DFT results

Calculations on ordered In$_{0.75}$Al$_{0.25}$Sb$_{0.5}$As$_{0.5}$ (P3m1) with PBE0 yield a theoretical VBM–CBM gap of 0.76 eV.
With HSE06, we obtain for Ga$_4$Al$_2$PSb$_5$ (R3) (-4.5% (10$\bar{1}$0) biaxial strain, out-of-plane dimension fixed) a theoretical VBM–CBM gap of 0.68 eV.